Calculated properties

chlorinated α-Al₂O₃(0001) surface with 5.1 terminal Cl/nm² and 5.1 bridging OH/nm², etch step *AlCl + HF(g) → *AlCl-F + H (on 1 O) (HF splitting its H-F bond), 1.37 nm² surface cell / r2SCAN+rVV10 / length of the new Al-F bond in the product 1.78 Å